Computed values

Compound & Space group & Functional & Static ε$_{r}$ \\
\hline
ordered In$_{0.5}$Ga$_{1.5}$O$_{3}$ & Cm & r2SCAN & 13.9 \\
Tl$_{5}$TiF$_{9}$ & Pmc2$_{1}$ & r2SCAN & 22.6 \\